DFT results

* Na2Al2S3Se (C2): PBEsol Debye temperature derived from elastic moduli 249.7 K